First-principles data

crystal, space group, system, functional, result
rhombohedral InBPAs, R3m, -, WC, density of states within about 0.2 eV of the Fermi level 0.317 states/eV per atom; mean Fermi velocity 7.431 10⁵ m/s
tetragonal Ba2Au3In4Ga, P-4m2, -1.5% biaxial strain in the (100) plane, r2SCAN-L, density of states within about 0.2 eV of the Fermi level 0.531 states/eV per atom
trigonal Eu2O2Se, P-3m1, on the lattice of Eu2O2S, OFR2, density of states within about 0.2 eV of the Fermi level 1.340 states/eV per atom; spin polarisation near the Fermi level 99.90 %; largest spin moment on one atom 5.895 μB
trigonal Rh2Pt7, P-31m, -, HSE06, density of states within about 0.2 eV of the Fermi level 1.423 states/eV per atom
orthorhombic Zr4Ti2BSb2, Amm2, +2% biaxial strain in the (100) plane, r2SCAN, "density of states within about 0.2 eV of the Fermi level 0.395 states/eV per atom; energy relative to the unstrained cell 10.18 meV/atom; mean in-plane stress, positive in tension 4.127 GPa"
tetragonal CaFe2Si2, I4/mmm, -, LDA, density of states within about 0.2 eV of the Fermi level 0.874 states/eV per atom; largest spin moment on one atom 0.000 μB
Zn2Si, Fm-3m, -, TM, density of states within about 0.2 eV of the Fermi level 0.213 states/eV per atom; mean Fermi velocity 9.549 10⁵ m/s
CrTl, Fd-3m, -, HISS, density of states within about 0.2 eV of the Fermi level 0.334 states/eV per atom; largest spin moment on one atom 4.509 μB
tetragonal Ti3Ga, I4/mmm, -, PBEsol, density of states within about 0.2 eV of the Fermi level 0.934 states/eV per atom; mean Fermi velocity 2.568 10⁵ m/s
orthorhombic TaNbMn, Imma, -, PBEsol, density of states within about 0.2 eV of the Fermi level 0.927 states/eV per atom; spin polarisation near the Fermi level 15.56 %; largest spin moment on one atom 0.806 μB
GaSnBi, I4mm, -1% biaxial strain in the (100) plane, PBEsol, "density of states within about 0.2 eV of the Fermi level 0.504 states/eV per atom; mean Fermi velocity 11.19 10⁵ m/s; energy relative to the unstrained cell 0.754 meV/atom; mean in-plane stress, positive in tension -0.442 GPa"
trigonal Sc4Sb2SiP, P-3m1, -, HSE06, density of states within about 0.2 eV of the Fermi level 0.289 states/eV per atom